Computed values

| Formula | Case | Theory | Remark | Atoms-in-molecules (AIM) charge on the Ga undergoing attack [e] | Bader charge on the leaving O atom [e] | Partial charge (Bader) on the molecule's O [e] | Bader effective charge of the H atom that undergoes transfer [e] |
|---|---|---|---|---|---|---|---|
| amorphous phase of InGaZnO4 | reaction Ga-O + H2O → Ga-OH + H-O of one molecule with one Ga-O bond, at one 1.84 Å bond picked for a low transition state and for a low product, with the attacked Ga bonded to 4 O, and the leaving O to 2 Ga and 1 Zn at angles of 111° and 123° to the bond, in the product | r2SCAN+rVV10 | a learned potential made the glass; other bonds change too; the molecule splits at another bond first; the attacked bond doesn't fully break | 1.94 | -1.29 | -1.33 | 0.60 |